Simulation summary

Ni8GeSi7 in P-1, (1-11) surface, no spin by DFT-r2SCAN -> surface energy 1.72 J/m2